Simulation summary

At the DD-RSH-CAM level, the Co(B) defect in Al7BN8 (space group Cm) (chemically ordered alloy) (remark: less sure for a partly filled d or f shell; a charge may not be stable; the carriers may be the host's own; this method missed its lab check) shows a (2−/−) defect level above the top of the valence band of 5.65 eV and a (2−/−) defect level below the bottom of the conduction band of 0.25 eV.
According to r²SCAN, an extra Rh atom in ordinary-density amorphous SiO2 built by bond switching (cell average, taking the minimum-energy configuration from each cell) (remark: not checked against measurements; the glass is a bond-switching model) has a (+/2+) defect level above the top of the valence band of 0.78 eV, a (0/+) defect level above the top of the valence band of 3.33 eV and a (−/0) defect level above the top of the valence band of 4.70 eV.
At the HSE06 level, the (C(Si) + B(Si)) complex in zinc-blende SiC (charge-state-specific ground-state geometry) (remark: not checked against measurements) shows a (0/+) defect level above the top of the valence band of 0.42 eV, a pressure derivative of the (+1/0) level position above the valence-band maximum of -5 meV/GPa and a pressure dependence of the (+1/0) level depth below EC, d(EC − ET)/dP of 2 meV/GPa.
According to DD-r2SCAN, Sn on In's site next to a vacancy of Ga in CuAu-I ordered InGaAs2 (space group P-4m2) (an ordered alloy, in its lowest form at each charge) (remark: not checked against measurements) has a (2−/−) defect level above the top of the valence band of 0.34 eV, a pressure derivative of the (-1/-2) level position above the valence-band maximum of -8 meV/GPa and a pressure dependence of the (-1/-2) level depth below EC, d(EC − ET)/dP of 107 meV/GPa.
According to PBEsol on r2SCAN geometries, an extra cobalt atom in amorphous SiOₓ where x = 1.5 (cell average, taking the minimum-energy configuration from each cell) (remark: not checked against measurements; the glass is a bond-switching model; this method may prefer other sites; inside a band) has a (+/2+) defect level above the top of the valence band of -1.05 eV.
According to HSE06, C on O's site next to La on Hf's site in monoclinic HfO2 (space group P21/c) (on the O site with 3 Hf neighbours at a mean 2.08 Å, net spin 1 μB at charge +2 and 2 μB at charge +1, in a metastable form at charge +2) (remark: it has rearranged away from the named sites; one charge is never the lowest (negative U)) has a (+/2+) defect level above the top of the valence band of 2.36 eV and a (+/2+) defect level below the bottom of the conduction band of 3.36 eV.
According to HSE06, the (Mg(Al) + C(Al)) complex in alpha-Al2O3 (charge-state-specific ground-state geometry) (remark: not checked against measurements) has a (−/0) defect level above the top of the valence band of 5.19 eV, a pressure derivative of the (0/-1) level position above the valence-band maximum of -10 meV/GPa and a pressure dependence of the (0/-1) level depth below EC, d(EC − ET)/dP of 61 meV/GPa.
At the HSE06 level, the Be(Ge) defect in cristobalite-like GeSe2 (space group I-42d) (remark: the host's gap may be too narrow) shows a (2−/0) defect level above the top of the valence band of 1.12 eV and a (2−/0) defect level below the bottom of the conduction band of 1.33 eV.
At the G0W0 from r2SCAN + r2SCAN relaxation energies level, the Pd(Ti) defect in rhombohedral BaTiO3 (remark: not converged with the cell's size; less sure for a partly filled d or f shell; a charge may not be stable; a lower state may be missing; the carriers may be the host's own; the host's gap is unsure; a doubtful quasiparticle; not checked against measurements) shows a (4−/3−) defect level above the top of the valence band of 4.13 eV.
According to HSE06, the Y(Al) defect in wurtzite AlN (space group P63mc) (total magnetic moment 1 μB for q = +1 and 0 μB for q = 0) has a (0/+) defect level above the top of the valence band of 0.11 eV and a (0/+) defect level below the bottom of the conduction band of 5.48 eV.
According to DD-r2SCAN, the (F(i) + Pt(Si)) complex in diamond cubic Si (space group Fd-3m) (charge-state-specific ground-state geometry) has a (0/+) defect level above the top of the valence band of 0.61 eV, a pressure derivative of the (+1/0) level position above the valence-band maximum of 26 meV/GPa and a pressure dependence of the (+1/0) level depth below EC, d(EC − ET)/dP of -43 meV/GPa.
According to DD-r2SCAN, Al on Si's site next to Si on N's site in beta-Si3N4 (space group P63/m) (on the N site with 3 Si neighbours at a mean 1.73 Å, net spin 0 μB at charge 0 and 1 μB at charge -1, in a metastable form at charge -1) (remark: one charge is never the lowest (negative U); the pair isn't bound at some charges) has a (−/0) defect level above the top of the valence band of 4.77 eV and a (−/0) defect level below the bottom of the conduction band of 2.18 eV.
According to r²SCAN, a vanadium dopant on a Ga site in GaSb-I (charge-state-specific ground-state geometry) (remark: one charge would lose its carrier to a band; not checked against measurements) has a (−/0) defect level above the top of the valence band of 0.57 eV, a pressure derivative of the (0/-1) level position above the valence-band maximum of 7 meV/GPa and a pressure dependence of the (0/-1) level depth below EC, d(EC − ET)/dP of 134 meV/GPa.
At the HSE06 level, the Sc(Zr) defect in monoclinic ZrO2 (remark: less sure for a partly filled d or f shell; the host's gap may be too narrow; not checked against measurements) shows a (−/+) defect level above the top of the valence band of 1.02 eV and a (−/+) defect level below the bottom of the conduction band of 4.26 eV.
At the DD-r2SCAN level, the (v(Sc) + N(O)) complex in cubic Sc2O3 (charge-state-specific ground-state geometry) (remark: its two charges lie on unlike sites or axes; not checked against measurements) shows a (2+/4+) defect level above the top of the valence band of 1.44 eV, a pressure derivative of the (+4/+2) level position above the valence-band maximum of -22 meV/GPa and a pressure dependence of the (+4/+2) level depth below EC, d(EC − ET)/dP of 30 meV/GPa.
At the r2SCAN with HSE06 band edges level, interstitial Si in MgZn3Se4 (space group P-43m) (an ordered alloy) (remark: a lower state may be missing; the host's gap may be too narrow) shows a (+/2+) defect level above the top of the valence band of 1.37 eV, a (+/2+) defect level below the bottom of the conduction band of 1.27 eV, a (0/+) defect level above the top of the valence band of 1.62 eV and a (0/+) defect level below the bottom of the conduction band of 1.02 eV.